Simulation summary

We ran HSE06 (partly with r²SCAN force constants) + T-matrix on cobalt replacing carbon in 4H-SiC (4H polytype, quasi-cubic (k) C site, charge -1, Co relaxed off the site, like an interstitial beside a vacancy) (remark: not checked against measurements; the defect's scattering is probably a little low; a charged defect's resonance can depend on the cell's size; from a small supercell, whose images affect the defect strongly) and found that its minimum resonant phonon-scattering frequency, sharp or broad, from the phase shifts δ(ω) is 5.4 THz.
When the reaction CH3OH* → CH3* + OH* on Rh(111) precovered with 2.5 Me-amd per nm² (1.57 nm² cell, Me-amd: N,N'-dimethylacetamidinate) is calculated with optB88-vdW//rev-vdW-DF2 (remark: the same calculation in rev-vdW-DF2 missed its lab check on clean surfaces' barriers; the barrier may be too high, as the path starts above the reactants' lowest state), the E_a from the adsorbed reactant is 1.93 eV, the E_a,rev (from separately adsorbed products) is 1.91 eV and the transition-state energy relative to the gas-phase reactant is 1.08 eV.
We ran PBEsol on HSE06 geometries on nitrogen replacing oxygen adjacent to gallium replacing zirconium in m-ZrO2 (charge +1, spin 1/2, on the O site with 3 Zr at a mean 2.09 Å, about C1 symmetry, nucleus: Zr with 6 O at 2.03 to 2.30 Å and 1 N at 2.23 Å, 2.23 Å from the atom with the most spin) (remark: this charge is never the stable one; the isotropic part lacks core polarization) and found that its axial hyperfine parameter b of ⁹¹Zr (defined by A∥ = a + 2b) is 0.44 MHz.
When Ir on Ti's site in tetragonal BaTiO3 (P4mm) is calculated with HSE (remark: the perfect host is probably unstable at 0 K; spin-orbit coupling matters here, and is left out; less sure for a partly filled d or f shell; a charge may not be stable; the host's gap is unsure), the (3+/2+) thermodynamic transition level above the valence band edge is 0.26 eV, the (3+/2+) thermodynamic transition level below the conduction band edge is 3.09 eV, the (+/0) thermodynamic transition level above the valence band edge is 1.66 eV, the (+/0) thermodynamic transition level below the conduction band edge is 1.69 eV, the (0/-) thermodynamic transition level above the valence band edge is 1.71 eV and the (0/-) thermodynamic transition level below the conduction band edge is 1.64 eV.
We ran r²SCAN on an O atom (neighbours Ga at 1.91 Å (which has 5 O), Zn at 2.12 Å (4 O), In at 2.12 Å (5 O), In at 2.37 Å (6 O); 2.41 Å from the defect) at an O vacancy (charge +2; the missing O was bonded to 2 Ga and 1 Zn; nearest metals Ga at 1.9 Å, Zn at 2.1 Å, Ga at 2.6 Å, Ga at 3.4 Å and Ga at 3.4 Å) in non-crystalline In–Ga–Zn oxide with [In]:[Ga]:[Zn] = 1:4:1 (remark: not checked against measurements; a learned potential made the glass; includes a lasting rearrangement of the glass; without the cell's charged background, about 0.2 eV higher per unit of positive charge; with the core hole its sign may differ) and found that its initial-state oxygen 1s core-electron binding energy minus its mean value in the film without defects is 0.18 eV and its initial-state chemical shift of the O 1s XPS binding energy from the same atom's defect-free value is 0.73 eV.
We ran RPBE//rev-vdW-DF2 on the reaction SiH4* → SiH3* + H* on Si-terminated NiSi2(111) precovered with 7.8 CO per nm² (1.15 nm² cell) (remark: the surface itself rearranges; the layer rearranges into a lower form than its reference; an adsorbed state may be short-lived; the layer has a lower arrangement that the search missed; counts from the reactant's rearranged layer; the top may be too high, as its layer is in a higher form than the reactant's; the layer is metastable; only an estimate, as no saddle converged; the reactant is unbound in this method, so this means little) and found that its E_a from the adsorbed reactant is 0.83 eV.
We ran rev-vdW-DF2 on an ordered monolayer of the amine C4H11N (R-NH2 → RNH2*, R = butyl) on bare Re(0001) substrate (3.81 molecules per nm², 1 per cell) (remark: this kind of calculation missed its lab check) and found that its monolayer thickness (top atom of the uncoated surface to top atom of the molecules, excluding H) is 5.5 Å.
When a Zn atom (bonded to 4 O at 1.88 to 2.26 Å) in Ga-Zn-O in the amorphous phase (Ga:Zn at. ratio 1:2) (defect-free, quenched sample 5) is calculated with r²SCAN (remark: such values missed their lab check; a learned potential made the glass), the C_Q (e²qQ/h) of ⁶⁷Zn is 37.2 MHz and the electric field gradient asymmetry parameter is 0.27.
When SiH2Cl2 adsorbed on Si-terminated CoSi2(111) precovered with 2.7 Me-amd per nm² (1.49 nm² cell, Me-amd: N,N'-dimethylacetamidinate) is calculated with r²SCAN+rVV10//rev-vdW-DF2 (remark: the same calculation in rev-vdW-DF2 missed its lab check on clean surfaces; the layer has a lower arrangement that the search missed; the clean surface's cell may differ in width), the adsorption energy relative to that on the clean surface (positive = destabilized) is -0.25 eV.
We ran r²SCAN with a full core hole on an O atom (of a hydroxyl; neighbours Zn at 2.07 Å (which has 4 O), In at 2.12 Å (5 O); H at 0.974 Å; 0.97 Å from the defect) at interstitial H (charge +1; as a hydroxyl; nearest metals Zn at 2.4 Å, Zn at 2.5 Å, In at 2.6 Å, Ga at 2.6 Å and In at 2.7 Å) in non-crystalline In–Ga–Zn oxide with [In]:[Ga]:[Zn] = 1:3:2 (1 eV broadening, energy scale calibrated to ZnO's measured peak) (remark: not checked against measurements; a learned potential made the glass) and found that its O K-edge absorption cross section at the 1st of 2 peaks is 1.38 Mb and its peak absorption cross section at the oxygen K edge (2nd peak out of 2) is 1.31 Mb.
We ran optB88-vdW//rev-vdW-DF2 on SiHCl3 adsorbed on Ru/Si-terminated CsCl-type RuSi(110) precovered with 7.2 Cl per nm² (0.97 nm² cell) (remark: the same calculation in rev-vdW-DF2 missed its lab check on clean surfaces) and found that its E_ads (negative if bound) is -0.52 eV.
We ran r²SCAN on In on Ga's site next to Mg on Ga's site in wurtzite GaN (P63mc) (charge -1, Cs symmetry, local vibrational mode: the 3rd highest of 3, in a phonon gap) and found that its angle between the c axis and the displacement of the defect Mg atom is 2 °.
We ran r²SCAN+rVV10 on Sr single atom + 2 V_S (adjacent, both top layer) in free-standing 1H-WS2 monolayer (where it lands from below) (remark: this method missed its lab check) and found that its vertical displacement from the sheet midplane, upward positive is -2.74 Å.
When an O atom (bonded to 2 Ga and 1 Zn; 2.83 Å from the defect) at interstitial H (charge -1; as H on metal; nearest metals Ga at 1.6 Å, Ga at 2.5 Å, Ga at 2.9 Å, Ga at 3.0 Å and Ga at 3.2 Å) in Ga-Zn-O in the amorphous phase (Ga:Zn at. ratio 2:1) is calculated with r²SCAN (remark: such values missed their lab check; a learned potential made the glass; usually not the lowest form at this charge), the C_Q(¹⁷O) is 6.06 MHz and the electric field gradient asymmetry parameter is 0.34.
When a Zn atom (bonded to 4 O; 2.72 Å from the defect) at an O vacancy holding two H (charge +2; as one H on metal and a hydroxyl; the missing O was bonded to 1 In, 1 Ga and 1 Zn; nearest metals Ga at 1.7 Å, In at 2.3 Å, Zn at 2.4 Å, In at 3.3 Å and Zn at 3.4 Å) in non-crystalline In–Ga–Zn oxide with [In]:[Ga]:[Zn] = 2:1:2 is calculated with LAK on r²SCAN geometries (remark: such values missed their lab check; a learned potential made the glass), the C_Q (e²qQ/h) of ⁶⁷Zn is 10.5 MHz.
When the reaction Si-O + H2 → Si-H + H-O of one molecule with one Si-O bond in amorphous SiO2 of ordinary density, built by bond switching (at one 1.62 Å bond picked as typical, with the attacked Si bonded to 4 O, and the leaving O to 2 Si at an angle of 127° to the bond) is calculated with r²SCAN on r²SCAN+rVV10 geometries (remark: not checked against measurements; the glass is a bond-switching model), the energy of the molecular precursor state relative to the gas-phase molecule plus the empty glass is 0.08 eV.
We ran r²SCAN on Mo on In's site next to N on O's site in bixbyite In2O3 (Ia-3) (in its lowest form at each charge) (remark: not checked against measurements) and found that its relaxation volume in charge state +2 with the Fermi level at the valence band maximum is -1.2 Å³, its ΔV_rel (q = +2, E_F = E_C) is 9.6 Å³, its lowest (most negative or least positive) strain derivative of the formation energy among defect orientations, (001) biaxial tension, charge state +2, Fermi level at the valence band maximum is -4 meV/%, its largest (most positive) strain derivative of the formation energy among defect orientations, (001) biaxial tension, charge state +2, Fermi level at the valence band maximum is 23 meV/%, its lowest slope of formation energy vs. tensile strain among defect orientations, uniaxial stress along [110], charge +2, Fermi level at the valence band maximum is -28 meV/% and its max ∂E_form/∂ε for [110] uniaxial stress, tension positive, maximum taken over orientations, charge state q = +2, ε_F = VBM is 26 meV/%.
When the vapor-phase oxidative addition (OA) step Ru(C6H6) + GeH4 → RuH(C6H6)(GeH3) is calculated with r²SCAN-D4//ωB97X-D3(BJ) (ωB97X-V for some structures) (remark: the same calculation in ωB97M-V missed its lab check on transition metals' reaction enthalpies), the enthalpy of reaction at 298 K is -195.4 kJ mol⁻¹.
We ran r²SCAN on an O atom (bonded to 3 Ga; 3.39 Å from the defect) at an O vacancy holding one H (charge -1; as H on metal; the missing O was bonded to 3 Ga; nearest metals Ga at 1.8 Å, Ga at 1.8 Å, Ga at 2.5 Å, Ga at 3.4 Å and Ga at 3.7 Å) in Ga-Zn-O in the amorphous phase (Ga:Zn at. ratio 5:1) (remark: such values missed their lab check; a learned potential made the glass; metals trap two of the electrons) and found that its C_Q(¹⁷O) is 4.64 MHz and its electric field gradient asymmetry parameter is 0.73.
When an O atom (bonded to 1 In, 1 Ga and 2 Zn; 3.59 Å from the defect) at interstitial H (charge -1; as a hydroxyl; nearest metals Zn at 2.4 Å, In at 2.7 Å, In at 3.1 Å, Ga at 3.1 Å and Ga at 3.2 Å) in non-crystalline In–Ga–Zn oxide with [In]:[Ga]:[Zn] = 4:1:1 is calculated with HSE06 on r²SCAN geometries (remark: such values missed their lab check; a learned potential made the glass; it may ionize in a larger cell; metals trap two of the electrons, and in HSE06 such forms are almost never as stable as charge +1; includes a lasting rearrangement of the glass; the sign means little, as η is near 1), the C_Q(¹⁷O) is -2.83 MHz.
When In1 P1 (P63mc) (wurtzite structure, in tension along [2-1-10], other stresses relaxed) is calculated with HSE06 on r²SCAN geometries (remark: on a coarse k-mesh that may miss the band edges), the band-gap energy at the highest point of the r2SCAN stress–strain curve is 0.62 eV.
We ran HSE06 on r²SCAN geometries on BAs (F-43m) with 6.25% of the As atoms replaced by Ge (2.3×10²¹ cm⁻³) (periodic array of neutral dopants, at the undoped r2SCAN lattice, no spin-orbit coupling) (remark: not checked against measurements; the Fermi level is uncertain) and found that its VBM position above E_F is 0.568 eV and its energy difference between the conduction band edge and the Fermi level (E_c − E_F) is 2.219 eV.
We ran HSE on a dangling bond of N3≡Si• type near the GaN(1-100)/Si3N4 interface (4.5 Å into the amorphous Si3N4 from interface 1) (remark: one site in one model; one charge is only metastable; this method missed its lab check) and found that its thermodynamic charge transition level ε(+1/0) referenced to the GaN valence band maximum is 3.24 eV, its E_c − E(+1/0), GaN is -0.03 eV, its defect level (+1/0) above E_V of a-Si3N4 is 2.48 eV, its trap depth below the conduction band of amorphous Si3N4, +1/0 transition is 1.97 eV, its thermodynamic charge transition level ε(+1/-1) referenced to the GaN valence band maximum is 3.22 eV and its E_c − E(+1/-1), GaN is -0.01 eV.
When crystalline GaAlAs2 (P-4m2) with 6.8×10²⁰ cm⁻³ of C impurities at 3.12% As-site occupancy (ordered alloy, periodic array of neutral dopants, at the undoped r2SCAN lattice, no spin-orbit coupling) is calculated with HSE06 on r²SCAN geometries (remark: not checked against measurements), the p/N_A is 1 and the calculated undoped host band gap is 1.825 eV.
When scandium replacing aluminum adjacent to gallium replacing aluminum in 2H-AlN (charge 0, atom: Sc with 4 N at 2.04 to 2.07 Å, part of the defect) is calculated with HSE06 ΔSCF on r²SCAN geometries (remark: such values missed their lab check, which had only other elements), the Sc 2p XPS chemical shift vs. Sc on the Al site (q = 0) is -0.03 eV.
We ran r²SCAN+rVV10 with HSE06 band edges on lithium replacing germanium in Ge4 S3 Se1 (P-1) (an ordered alloy, on the 2i site with 3 S neighbours at a mean 2.44 Å, with the pure elements as reservoirs) (remark: not checked against measurements) and found that its defect formation energy at mid-gap is -2.00 eV and its stable charge state q at midgap E_F is -1 e.
We ran rev-vdW-DF2 on an ordered monolayer of the amine C8H19N (R-NH2 → RNH2*, R = octyl) on bare WC(0001), ending in W (3.9 molecules per nm², 2 per cell) (remark: this kind of calculation missed its lab check) and found that its monolayer thickness (top atom of the uncoated surface to top atom of the molecules, excluding H) is 8.9 Å.
When the reaction HI* → H* + I* on Ru(0001) precovered with 1.3 hfac per nm² (1.59 nm² cell, hfac: hexafluoroacetylacetonate) is calculated with harmonic transition-state theory on optB88-vdW//rev-vdW-DF2 (remark: the same calculation in rev-vdW-DF2 missed its lab check on clean surfaces' barriers; any barrier to entering the layer is left out; the saddle is mainly another motion than the bond's breaking), the log10 γ (reaction probability per gas-phase collision with the surface, no blocking by the layer, 300 °C) is 0.0.
We ran HISS on interstitial H in amorphous In-La oxide (In:La = 5:1) (mean over sites) (remark: a learned potential made the glass; not checked against measurements; leaves out levels buried in the valence band, so may be too shallow; some of its traps are shallow in r2SCAN, and may ionise in a larger cell) and found that its E_KS − E_CBM of the filled defect level, charge -1, hydroxyl plus two trapped electrons is -1.44 eV.
When rocksalt-structured Zn0.67Mg0.33O with substitutional Ge (4.17% of cation sites) and charge-compensating cation vacancies (4.17% of cation sites) (stress-free, one quasi-random Zn28Mg16Ge2O48 cell) is calculated with r²SCAN+rVV10 (remark: not checked against measurements), the a lattice parameter is 4.228 Å.
When single Nb atom on suspended single-layer 1T-SnS2 with one V_S in the top face (where it lands from above, in a periodic sheet of 47 atoms) is calculated with HSE06+rVV10 on r²SCAN+rVV10 geometries, the highest occupied level relative to vacuum on the atom side is -6.03 eV and the LUMO level, with the atom-side vacuum level as zero is -4.88 eV.
We ran HSE on an antimony-on-gallium antisite in zinc-blende GaSb (in its lowest form at each charge) (remark: not checked against measurements) and found that its isotropic elastic dipole in charge state 0 (positive for lattice expansion) is 8.1 eV.